DFT results

- ordered In0.5Al0.5P [P-4m2, tetragonal], V_P (q = 0) center, 32-atom cell: PBEsol mean outward shift of the defect site's first shell of neighbours -0.202 Å, largest shift of a host atom 0.484 Å
- Sb4SSe3Te2 [P1, triclinic], V_Sb (q = 0) center (site 3 of 4), 30-atom cell: rev-vdW-DF2 mean outward shift of the defect site's first shell of neighbours 0.084 Å, largest shift of a host atom 0.197 Å
- Zr3CN [R3c, rhombohedral], V_Zr (q = 0) center, 30-atom cell: r2SCAN mean outward shift of the defect site's first shell of neighbours 0.175 Å, largest shift of a host atom 0.269 Å
- CsKHCl [P4mm, tetragonal], V_Cs (q = 0) center, 32-atom cell: r2SCAN mean outward shift of the defect site's first shell of neighbours 0.201 Å, largest shift of a host atom 0.262 Å
- Ag5SnPbO6 [P312, trigonal], V_O (q = 0) center, 26-atom cell: r2SCAN mean outward shift of the defect site's first shell of neighbours -0.080 Å, largest shift of a host atom 0.428 Å
- B6P5As [Cm, monoclinic], V_P (q = 0) center (site 4 of 5), 36-atom cell: r2SCAN mean outward shift of the defect site's first shell of neighbours 0.141 Å, largest shift of a host atom 0.176 Å
- TiVO4 [P-42_1m, tetragonal], neutral vanadium-on-Ti antisite, 24-atom cell: PBEsol mean outward shift of the defect site's first shell of neighbours -0.032 Å, largest shift of a host atom 0.090 Å
- Si, V_Si (q = 0) center, 32-atom cell: PBEsol mean outward shift of the defect site's first shell of neighbours -0.169 Å, largest shift of a host atom 0.169 Å
- InGa2Al5N8 [P-42m], neutral Ga-on-Al antisite (site 2 of 2), 32-atom cell: PBE mean outward shift of the defect site's first shell of neighbours 0.054 Å, largest shift of a host atom 0.054 Å
- In7GaN8 [P3m1], neutral In vacancy (site 5 of 7), 48-atom cell: PBEsol mean outward shift of the defect site's first shell of neighbours 0.209 Å, largest shift of a host atom 0.271 Å
- Mg4CdZnO6 [P2/m, monoclinic], V_O (q = 0) center (site 2 of 4), 24-atom cell: r2SCAN mean outward shift of the defect site's first shell of neighbours -0.034 Å, largest shift of a host atom 0.294 Å
- YPt2Si2 [P4/nmm, tetragonal], Pt_Y (q = 0) center, 30-atom cell: r2SCAN mean outward shift of the defect site's first shell of neighbours -0.004 Å, largest shift of a host atom 0.327 Å
- ordered Ge2.5Sn0.5N4 [Pm, monoclinic], V_N (q = 0) center (site 4 of 8), 28-atom cell: PBE mean outward shift of the defect site's first shell of neighbours -0.066 Å, largest shift of a host atom 0.084 Å
- rutile SnO2, V_Sn (q = 0) center, 24-atom cell: PBE mean outward shift of the defect site's first shell of neighbours 0.096 Å, largest shift of a host atom 0.108 Å
- ScNbB2 [Pmn21], neutral Sc vacancy, 32-atom cell: PBE mean outward shift of the defect site's first shell of neighbours 0.050 Å, largest shift of a host atom 0.124 Å
- TaTiC2 [P4/mmm, tetragonal], Ta_Ti (q = 0) center, 32-atom cell: PBE mean outward shift of the defect site's first shell of neighbours 0.013 Å, largest shift of a host atom 0.018 Å